[r²SCAN] orthorhombic NaTi3N4 (#47): magnetic moment = 0.0 μB per atom
[r2SCAN with spin-orbit coupling] cubic MgAuGe (#216): mean spin splitting at the Fermi level in r2SCAN = 206 meV
[a learned potential, quasi-harmonic to first order, on a structure that the potential relaxed and DFT didn't] rhombohedral PrMgPdZn3 (#160): mean linear thermal expansion at 300 K by a learned potential = 18.0 10⁻⁶/K, mean Grüneisen parameter at 300 K by a learned potential = 1.97, thermal pressure coefficient at 300 K by a learned potential = 4.33 MPa/K, thermal expansion along a at 300 K by a learned potential = 17.8 10⁻⁶/K, thermal expansion along b at 300 K by a learned potential = 17.8 10⁻⁶/K, thermal expansion along c at 300 K by a learned potential = 18.3 10⁻⁶/K
[r2SCAN+rVV10] tetragonal TlBiS2 (#129): magnetic moment = 0.0 μB per atom